Calculated properties

r2SCAN shifted to the HSE06 gap gives YScO3 (Pnma) an energy at which direct absorption first reaches 1 per micrometre of 6.43 eV, a calculated E_onset − E_g of 0.10 eV, an energy at which direct absorption first reaches 10 per micrometre of 6.70 eV, a direct contribution to the absorption coefficient at 589 nm of 0.00 per μm and a η_max of an ideal 0.5 μm thick solar cell (direct transitions only) of 0.0 %. r²SCAN predicts that Ca2NiCuGa (Imm2) has a density of states at the Fermi level of 0.56 per eV per atom. r2SCAN+U+rVV10 gives Cr2CaK3Cl9 (P-3m1) a Cr atomic magnetic moment μ(Cr) of 3.53 μB. r2SCAN with spin–orbit coupling gives ThPo2 (P-3m1) a spin-splitting energy ΔE (VB) of 0.00 meV, a VB spin-splitting coefficient α of 0.00 eV Å, a spin splitting Δ_CB of 0.00 meV and a linear spin-splitting coefficient of the conduction band of 0.00 eV Å. r²SCAN gives Mn4NbSc (R3m) a volume per atom of 16 Å3/atom. r2SCAN+rVV10 gives V3RbSb5 (P6/mmm) a free-carrier plasma energy without interband screening of 2.48 eV, an energy of the lowest-lying plasmon of 14.33 eV, a solar-weighted absorptance of an optically thick sample of 57 %, a visible transmittance T_vis at a film thickness of 10 nm of 35 % and an interband ε_2 averaged over 800–2500 nm of 17. r2SCAN+U predicts that UNdBa2O6 (C2/m) has a volume per atom of 17 Å3/atom. r2SCAN+rVV10 predicts that Ga2BaCl8 (P2/c) has a Ba-site V_zz of 4.69 ×10²¹ V/m², an electric field gradient asymmetry η at the barium nucleus of 0.87, a modulus of the barium nuclear quadrupole coupling e²Qq/h of 26.8 MHz, a highest Ba NQR frequency of 15.0 MHz, a Ga-site V_zz of -1.35 ×10²¹ V/m² and an electric field gradient asymmetry η at the gallium nucleus of 1. r²SCAN predicts that MgYGe (Pnma) has an average atomic basin volume of yttrium from Bader analysis of 18.1 Å³, an average atomic basin volume of magnesium from Bader analysis of 7.5 Å³ and an average atomic basin volume of germanium from Bader analysis of 40.5 Å³. r²SCAN gives Al3RhSc2 (P63/mmc) a volume per atom of 17 Å3/atom. r²SCAN predicts that AuCuY (Cmcm) has a mean atoms-in-molecules (AIM) charge on Y of 1.75 e, a mean atoms-in-molecules (AIM) charge on Cu of -0.76 e and a mean atoms-in-molecules (AIM) charge on Au of -0.99 e. r²SCAN predicts that Zn9Ag2Y3 (Immm) has a L* of 82, an a* of 2, a color parameter b* of 5 and a chroma C* of 6. r2SCAN+rVV10 predicts that CuBaAs (I41md) has a calculated band-gap energy of 0.2 eV. r2SCAN+rVV10 predicts that Ba8Sb5Cl (I-4) has a volume per atom of 40 Å3/atom. r²SCAN predicts that Pd4CaP3 (P4/mmm) has a real part of the relative permittivity at 633 nm of -1.8 and an imaginary part of the dielectric constant at a wavelength of 633 nm of 8.6. r2SCAN shifted to the HSE06 gap predicts that chalcopyrite InGaP2 (I-42d) has a calculated E_onset − E_g of 0.05 eV, an energy at which direct absorption first reaches 10 per micrometre of 3.05 eV, a direct contribution to the absorption coefficient at 589 nm of 1.8 per μm and a η_max of an ideal 0.5 μm thick solar cell (direct transitions only) of 21.2 %. r2SCAN+rVV10 gives Ac2PbI2 (R-3m) a first-neighbor distance r(Pb–Ac) of 3.35 Å and a first-neighbor distance r(Ac–I) of 3.44 Å. r²SCAN predicts that Y4CNS2 (P2/m) has an intensity reflection coefficient at 450 nm of 24 %, an intensity reflection coefficient at 550 nm of 25 %, an intensity reflection coefficient at 633 nm of 21 % and an intensity reflection coefficient at 650 nm of 20 %. r2SCAN+rVV10 predicts that SnHgCuAgSe4 (I-4) has a Sn-site V_zz of 2.04 ×10²¹ V/m², an electric field gradient asymmetry η at the tin nucleus of 0.00, a Se-site V_zz of 24.0 ×10²¹ V/m² and an electric field gradient asymmetry η at the selenium nucleus of 0.59. r²SCAN gives BaCa2MgCu (P4/mmm) an E_form of 0.0 eV/atom. HSE gives TiBa2As2 (Ibam) a maximum magnitude of the atomic-sphere moment μ(Ti) of 0.38 μB. r²SCAN gives PdAsS (Pmn21) a n(Pd 4d) per atom summed over filled states of 9.0, an occupied Pd 4d band centre relative to E_F of -3.87 eV, a n(As 4s) per atom summed over filled states of 1.7, an occupied As 4s band centre relative to E_F of -11.31 eV, a n(As 4p) per atom summed over filled states of 3.1 and an occupied As 4p band centre relative to E_F of -4.32 eV. HSE predicts that CuK2P4O12 (Cc) has a calculated band-gap energy of 4.7 eV. r²SCAN predicts that SnAlPd6Ba2 (C2/m) has a volume per atom of 23 Å3/atom. r²SCAN predicts that Al4PdRhSr2 (Amm2) has a Sr 4d projected DOS at the Fermi level (states/eV per Sr atom) of 0.43, a Rh 4d projected DOS at the Fermi level (states/eV per Rh atom) of 0.42, a Pd 4d projected DOS at the Fermi level (states/eV per Pd atom) of 0.14 and an Al 3p projected DOS at the Fermi level (states/eV per Al atom) of 0.42. r2SCAN+U predicts that MoTiCa2O6 (P-1) has a splitting between the top valence band and the next same-spin band of 0.01 eV. r2SCAN+rVV10 gives CdZnTe2 (P3m1) a mean atoms-in-molecules (AIM) charge on Cd of 0.59 e, a mean atoms-in-molecules (AIM) charge on Zn of 0.62 e and a mean atoms-in-molecules (AIM) charge on Te of -0.60 e. r²SCAN gives Ga4ZrSc (Immm) an intensity reflection coefficient at 450 nm of 52 %, an intensity reflection coefficient at 550 nm of 50 %, an intensity reflection coefficient at 633 nm of 50 % and an intensity reflection coefficient at 650 nm of 51 %. r²SCAN predicts that Ga3Ni4Sr2Ge (P-4m2) has a plasma energy of 4.14 eV, a root mean square (RMS) electron velocity on the Fermi surface of 4.48 ×10⁵ m/s, a ρ_0λ product of 13.5 ×10⁻¹⁶ Ω m², a minimum unscreened plasma frequency of 2.80 eV, a largest intraband plasma frequency of 4.67 eV and a ρ_0λ along the best axis of 10.6 ×10⁻¹⁶ Ω m². r²SCAN predicts that indium(II) sulfide (InS) (R-3m) has a mean atoms-in-molecules (AIM) charge on In of 1.05 e and a mean atoms-in-molecules (AIM) charge on S of -1.05 e. r2SCAN+rVV10 predicts that C14H16BrNO4 (P21) has an effective mass of electrons of 12.00 m_e. r2SCAN+U predicts that Cu2LiO2 (Pnma) has a first-neighbor distance r(Cu–O) of 1.86 Å and a first-neighbor distance r(Li–O) of 2.05 Å.